Computed values

## Sc<sub>2</sub>Hf<sub>2</sub>BiSb (space group I4mm)
r²SCAN results
N(E<sub>F</sub>): 0.92 per eV per atom

## ScRhAgAu (space group Pmmm)
r²SCAN results
N(E<sub>F</sub>): 0.13 per eV per atom

## Ni6Zn2Ge (space group P-62m)
r²SCAN results
N(E<sub>F</sub>): 0.71 per eV per atom

## MgCrSn<sub>4</sub> (space group I4/mcm)
r²SCAN results
N(E<sub>F</sub>): 0.51 per eV per atom

## Ba<sub>5</sub>Ge<sub>3</sub> (space group P4/ncc)
r²SCAN results
N(E<sub>F</sub>): 0.17 per eV per atom

## Zn<sub>2</sub>Ga<sub>6</sub>Sn (space group P4/mmm)
r²SCAN results
N(E<sub>F</sub>): 0.32 per eV per atom

## tetragonal MnFeAs
r²SCAN results
N(E<sub>F</sub>): 0.34 per eV per atom

## Nb<sub>5</sub>Ga<sub>13</sub> (space group Cmmm)
r²SCAN results
N(E<sub>F</sub>): 0.29 per eV per atom

## ScPdZn<sub>2</sub> (space group Fm-3m)
r²SCAN results
N(E<sub>F</sub>): 0.37 per eV per atom

## ZrTiAl<sub>4</sub> (space group F-43m)
r²SCAN results
N(E<sub>F</sub>): 0.20 per eV per atom

## FePd<sub>6</sub>Zn<sub>2</sub> (space group P4<sub>2</sub>/mnm)
r²SCAN results
N(E<sub>F</sub>): 0.37 per eV per atom

## CoNiPd (space group C2/m)
r²SCAN results
N(E<sub>F</sub>): 0.77 per eV per atom

## Sc<sub>4</sub>Ni<sub>2</sub>CuGa (space group R-3m)
r²SCAN results
N(E<sub>F</sub>): 0.58 per eV per atom

## Mo3ReBe8 (space group P3m1)
r²SCAN results
N(E<sub>F</sub>): 0.22 per eV per atom

## Sn<sub>3</sub>AsSe<sub>2</sub> (space group C2/c)
r2SCAN+rVV10 results
N(E<sub>F</sub>): 0.37 per eV per atom

## YAuIn<sub>2</sub> (space group I4/mmm)
r²SCAN results
N(E<sub>F</sub>): 0.33 per eV per atom